Simulation summary

At the MACE-MPA-0+D3(BJ) (machine-learned potential) level, Sn2GeSiO8 (I-4) shows a shear modulus (VRH average) of 58.52 GPa, a polycrystalline Young's modulus (Hill) of 160.7 GPa, a C11 of 385.8 GPa, a C12 of 208.0 GPa, a C13 of 145.1 GPa and a C33 of 228.0 GPa.